DFT results

We ran DFT-PBE on B$_2$Ta$_3$ in P4/mbm and found that its E$_{form}$ is -0.67 eV/atom.

When a (0001)-oriented surface of hexagonal Si$_2$W in P6$_2$22 (13.3 Å film) is calculated with PET-OMat-S (machine-learned potential), the E$_{surf}$ is 1.60 J m⁻².

We ran HSE03 on a (010)-oriented surface of ordered AlP$_{0.4}$As$_{0.6}$ in Cm (7.9 Å film) and found that its ionization potential is 5.89 eV.

We ran DFT (r2SCAN) on the (001) surface of orthorhombic BaBr2 in Pnma (14.8 Å film) and found that its ionization potential is 6.60 eV.

We ran DFT-PBE on a (100)-oriented surface of ordered Sn$_{0.5}$Si$_{0.5}$ in Pmma (8.6 Å film, hydrogen-capped) and found that its work function is 4.08 eV.

When a (11-20)-oriented surface of BInP$_2$ in R3m (5.4 Å film) is calculated with MACE-MPA-0 (machine-learned potential), the E$_{surf}$ is 0.11 J m⁻².

When a nanosheet of CuO$_2$Sn in P4mm (3 layers) is calculated with DFT (LDA) (remark: doubtful), the DOS within ~0.2 eV of E$_F$ is 0.476 states/eV per atom.

We ran DFT (LDA) on a (110)-oriented surface of MnS$_2$Zn in P4/mmm (7.3 Å film) and found that its DOS within ~0.2 eV of E$_F$ is 0.404 states/eV per atom, its spin polarisation near the Fermi level is -5.10 % and its largest single-site spin moment (m$_{max}$) is 3.805 μ_B.

When ordered TaNbMo$_{0.5}$W$_{0.5}$P$_3$ in Amm2 is calculated with rSCAN (remark: doubtful: it includes the strain energy of another functional's geometry), the E$_{form}$ is -0.93 eV/atom.

We ran vdW-DF2 on a (110)-oriented surface of rock-salt CTi in Fm-3m (12.3 Å film) and found that its DOS within ~0.2 eV of E$_F$ is 0.377 states/eV per atom.

We ran DFT-PBEsol on AgFe$_3$ in Pm-3m and found that its DOS within ~0.4 eV of E$_F$ is 0.983 states/eV per atom, its spin polarisation near the Fermi level is -51.96 %, its G$_{Hill}$ is 61.90 GPa, its Hill-averaged Young's modulus is 166.6 GPa, its frequency of the highest optical mode at Γ in the computed cell is 278.7 cm^-1 and its largest single-site spin moment (m$_{max}$) is 2.506 μ_B.

We ran PBE+D3 on AlIn$_5$P$_6$ in P31m (remark: doubtful: it includes the strain energy of another functional's geometry) and found that its ΔH$_{mix}$ relative to InP (P63mc) and AlP (P63mc) is 1.988 meV per atom.